First-principles data

Y5Pd2Bi [I4/mcm, tetragonal] by DFT-r2SCAN => density 6.84 g/cm3, formation energy ΔE_cp relative to the most competing phases 4 meV/atom, E_coh 4.64 eV atom⁻¹, N(E_F) 0.71 per eV per atom